r2SCAN-D4//ωB97X-D3(BJ) run on gas-phase dissociation HMe-amd → CH3NC(CH3)NH + CH3, parent molecule: N,N'-dimethylacetamidine (remark: not checked against measurements) finished: bond dissociation energy at 0 K = 3.01 eV
scalar-relativistic CCSD(T) run on isolated neutral Se–Nb atom pair, head-on approach along the lowest potential curve found, at the stated c.m. energy (remark: not checked against measurements) finished: distance of closest approach (at 1 eV) = 1.766 Å, distance of closest approach (at 3 eV) = 1.711 Å, distance of closest approach (at 10 eV) = 1.584 Å, distance of closest approach (at 30 eV) = 1.393 Å, distance of closest approach (at 300 eV) = 0.867 Å, distance of closest approach (at 1000 eV) = 0.624 Å